Calculated properties

When orthorhombic tridymite (silicon(IV) oxide) (C2221, no. 20) is calculated with WC, the calculated band gap is 5.68 eV. In the lab, SiO2 (amorphous, fused silica) shows a band gap of 9.0 eV (298 K).